[r²SCAN+rVV10] Ru(0001) with a (2×2) O adlayer at quarter-monolayer coverage in hcp hollows, band of the C-H stretch of CH2 bonded to C and two Ru (the higher in wavenumber of 2 such; one mode per cell) at the reacting site after the step ZnEt2 → ZnEt* + Et*, lateral cell size 1.0 nm² (remark: the product may have lower forms): mean bond distance of the stretching bonds = 1.096 Å, Cartesian force constant of the bonded pair projected onto the bond axis = 29.6 eV/Å²
[PBEsol + defect scattering theory] ZrSi [Cmcm], additional atom of zirconium, on a Si site, having kicked out the Si atom (remark: not checked against measurements; may not be converged with the cell's size; less reliable, as a host atom has left its site): orientationally averaged specific residual resistivity (dilute limit) = 69.9 μΩ cm per at.%
[HSE06 ΔSCF on r²SCAN geometries] monoclinic HfO2 [P2_1/c], Ba–Ba complex (BaHf–BaHf), charge 0, on the O site with 3 Hf at 2.04 to 2.14 Å, atom: Ba with 10 O at 2.34 to 3.25 Å, part of the defect (remark: such values missed their lab check, which had only other elements): Ba 3d core-level binding energy shift relative to substitutional Ba on the Hf site in charge state -2 = 2.09 eV
[r2SCAN] InGaZnO4 quenched into the amorphous state at 270 K ps⁻¹, In atom (neighbours O at 2.06, 2.07, 2.15, 2.27 and 2.36 Å; nearest metal Zn at 3.05 Å; 5.45 Å from the defect) at an O vacancy holding one H (charge 0; as H on metal; the missing O was bonded to 2 In, 1 Ga and 1 Zn; nearest metals In at 2.1 Å, Zn at 2.2 Å, In at 2.3 Å, Ga at 3.2 Å and Ga at 3.4 Å) (remark: not checked against measurements; a learned potential made the glass; it may ionize in a larger cell; this method's Ga and In couplings were 30 to 70% too small in two measured radicals; the isotropic part lacks core polarization; this form is never the stable one in HSE06): A_iso(¹¹⁵In) = 105 MHz, principal ¹¹⁵In hyperfine coupling constant of least magnitude = 104 MHz, principal value of A(¹¹⁵In) with the second-largest magnitude = 104 MHz, ¹¹⁵In HFCC (largest-magnitude principal component) = 107 MHz
[DD-PBE0 on HSE06 geometries] baddeleyite (ZrO2), Ir substituting for Zr (IrZr), charge +2, spin 3/2, about C1 symmetry, nucleus: O with 1 Ir at 1.87 Å and 2 Zr at 2.18 to 2.25 Å, 1.87 Å from the atom with the most spin: Fermi contact hyperfine coupling a_iso of ¹⁷O = -7.61 MHz, anisotropic part b of the ¹⁷O hyperfine interaction (A∥ = a_iso + 2b) = 7.97 MHz, CQ(¹⁷O) = -5.25 MHz, spin density integrated over the atom's Voronoi cell = 0.274 electrons
[LAK ΔSCF on r²SCAN geometries] non-crystalline In-Ga oxide of metal composition In:Ga = 1:1, Ga atom (neighbours O at 1.82, 1.87, 1.93 and 2.33 Å; H at 1.55 Å; nearest metal Ga at 3.01 Å; 1.55 Å from the defect) at interstitial H (charge -1; as H on metal; nearest metals Ga at 1.5 Å, Ga at 1.7 Å, Ga at 2.9 Å, In at 3.0 Å and In at 3.3 Å) (remark: not checked against measurements; a learned potential made the glass; usually not the lowest form at this charge; without the cell's charged background, about 0.2 eV higher per unit of positive charge): Ga 2p core-level binding energy shift relative to the Ga average in the defect-free film = -0.61 eV
[PBEsol] Th diffusion along the coherent interface of Ir(111) with Ru(0001), 1:1 coincidence cell, rotation angle 0°, Ru strained by 0.5% and 0.5% (remark: the same calculation in r2SCAN missed its lab check; an idealized interface): activation energy Q for diffusion parallel to [-101], incl. any defect formation = 3.45 eV, activation energy Q for diffusion parallel to [1-21], incl. any defect formation = 3.45 eV, activation energy in the easiest direction minus the bulk value = 0.07 eV, Qgb,min − Q_bulk + E_seg = 0.04 eV
[HSE06] MgZn7Se8 [F-43m], Ge on Zn's site, an ordered alloy, on the 4b site with 4 Se neighbours at a mean 2.47 Å: nearest-neighbor Ge-Se distance (charge state +2) = 2.40 Å, off-center displacement of Ge (charge state +2) = 0.01 Å, nearest-neighbor Ge-Se distance (charge state +1) = 2.52 Å, off-center displacement of Ge (charge state +1) = 0.01 Å
[PBEsol on r²SCAN geometries] WC [P-6m2], Cd substituting for C (CdC) (remark: not checked against measurements): defect formation energy of dissolved Cd, carbon chemical potential from diamond, Cd from its bulk = 11.01 eV
[r²SCAN molecular dynamics] amorphous SiO2 (1.4 free OH nm⁻²), one impact of a neutral 25 eV Ar atom, incident along the normal, aimed at a point 0.1 Å from the highest Si atom, on a line that passes 1.28 Å from O at the top and 1.96 Å from H 0.1 Å above the top, slab at 0 K, at the moment of the greatest force on the projectile (remark: the total energy wasn't well conserved; one trajectory, not a mean; a learned potential made the glass): kinetic energy carried by the projectile = 5.20 eV
[r2SCAN] cubic Y2O3, Ge–Si complex (GeY–SiY), charge +2, C1 symmetry, local vibrational mode: the 2nd highest of 4 found about its light atoms (remark: its lab check passed, but had no case like this): ²⁸Si→³⁰Si isotope shift of the harmonic frequency for the defect's Si atom = -10.7 1/cm
[RPBE//rev-vdW-DF2] reaction I2* → 2 I* on Si-terminated MnP-type RhSi(011) (axes b < a < c) precovered with 8.8 Cl per nm², simulation cell of 1.58 nm² in the surface plane (remark: the saddle has no imaginary mode on a rigid slab; the reactant is unbound in this method, so this means little): Ea from the adsorbed reactant = 0.90 eV
[r2SCAN] Ga_Hf in a-Hf41Si11N48, mean of the per-site values (remark: a learned potential made the glass): electrons lost by Ga according to Bader charge analysis = 1.03 e, atoms-in-molecules (AIM) volume of Ga = 12.8 Å^3, atomic magnetic moment of Ga = 0 μ_B, first-neighbour distance of the Ga atom = 1.97 Å
[r²SCAN+rVV10] bare Ir(111), band of the antisymmetric N-C stretch of CH3 bonded to N (mixed with the rock of CH3 bonded to N; the lower in wavenumber of 2 such; 3 modes per cell) at the reacting site after the step Hf(NMe2)4 → Hf(NMe2)3* + NMe2*, 1.0 nm² cell (remark: such values missed their lab check in r2SCAN+rVV10; the product may have lower forms): ω_harm (lowest mode of the band) = 1014 1/cm, position of the band's highest-lying mode in the harmonic approximation = 1037 1/cm
[r2SCAN] IrAl [Pm-3m], substrate-free layer, 0.43 nm thick, parallel to the (111) plane, 5 atomic layers, Al-terminated on both sides, T = 300 K, transport along [10-1] (remark: not checked against measurements): ballistic conductance normalised to width = 3.57 G₀/nm, Sharvin conductance per unit cross section GSh/A = 0.640 ×10¹⁵ S/m², bulk-normalized ballistic conductance per area = 2.09, conductivity relative to bulk at the same constant relaxation time = 1.06
[ωB97M-V//ωB97X-D3(BJ)] gas-phase ion-pair formation e⁻ + MoCl(NCMe)2 → Mo(NCMe)2⁺ (rearranged) + Cl⁻ + e⁻, NCMe: acetonitrile (remark: not checked against measurements): Eth (thermochemical, 0 K) = 6.15 eV